{"compound": "TiRhNi2", "space_group": "P4/mmm", "method": "DFT (r2SCAN)", "a [Å]": 3.615, "lattice parameter c [Å]": 3.775, "ρ_calc [g/cc]": 9.027, "mean nearest-neighbour (NN) spacing [Å]": 2.556, "mean bond length at the Ni site for 12-fold coordination [Å]": 2.594}
{"compound": "SnSiO3", "space_group": "R-3", "method": "DFT (PBEsol)", "formation energy from the elements [eV per atom]": -2.3}
{"compound": "In2Ga2AlN5", "space_group": "R3m", "method": "r2SCAN+rVV10", "remark": "doubtful: it includes the strain energy of another functional's geometry", "formation energy from the elements [eV per atom]": -0.6}
{"compound": "In6P3AsSb2", "space_group": "P3m1", "method": "DFT-LDA", "volume per atom [Å3/atom]": 28}
{"compound": "AlTa", "space_group": "P63/mmc", "method": "DFT (PBEsol)", "volume per atom [Å3/atom]": 17}
{"compound": "V4CoAg", "space_group": "P4/mmm", "method": "WC", "electronic DOS in a window of about ±0.2 eV centered on the Fermi energy [states/eV per atom]": 1.129}
{"compound": "HgCaBr2", "space_group": "R-3m", "method": "DFT-LDA", "calculated VBM–CBM gap [eV]": 3.0}
{"compound": "CuTi3N2", "space_group": "P63/mmc", "method": "SG4", "volume per atom [Å3/atom]": 11}
{"compound": "Al4BNP4", "space_group": "R3m", "method": "B3PW91", "calculated VBM–CBM gap [eV]": 1.7}
{"compound": "ordered CdS0.25Se0.75", "space_group": "Pm", "method": "DFT (PBEsol)", "lowest ω_opt(Γ) (< 0 if imaginary) [cm-1]": 33.49}
{"compound": "Ti3Cu4Sn2", "space_group": "P-62m", "method": "optB88-vdW", "electronic DOS in a window of about ±0.2 eV centered on the Fermi energy [states/eV per atom]": 0.612}
{"compound": "Au3TaSeTe3", "space_group": "R3m", "method": "GW (G0W0 from HSE06)", "calculated smallest valence-to-conduction band gap at the same k-point [eV]": 2.145}
{"compound": "ordered Sr0.5Ca0.5Te", "space_group": "P4/mmm", "method": "DFT (r2SCAN)", "a [Å]": 4.640, "lattice parameter c [Å]": 6.561, "ρ_calc [g/cc]": 4.501, "mean nearest-neighbour (NN) spacing [Å]": 3.281, "closest interatomic contact involving calcium [Å]": 3.281}
{"compound": "SnZr3", "space_group": "P63/mmc", "method": "DFT (r2SCAN)", "lowest ω_opt(Γ) (< 0 if imaginary) [cm-1]": 52.15}
{"compound": "fluorite-type SrCl2", "space_group": "Fm-3m", "method": "rev-vdW-DF2", "remark": "without LO-TO splitting", "maximum zone-center phonon frequency (no LO-TO splitting) [cm-1]": 185}
{"compound": "ordered BeCd0.5Zn0.5TeSe", "space_group": "Pmm2", "method": "DFT (PBEsol)", "formation energy from the elements [eV per atom]": -0.5}